MACE-MPA-0 (machine-learned potential) run on Al4ZnFe3 [P4/mmm, #123], neutral interstitial carbon, relative to the pure elements, supercell of 32 atoms finished: formation enthalpy = 1.34 eV
DFT (PBEsol) run on ZrHfAsP (11-20) [P-6m2, #187], 9.2 Å slab finished: DOS within ~0.2 eV of EF = 0.483 states/eV per atom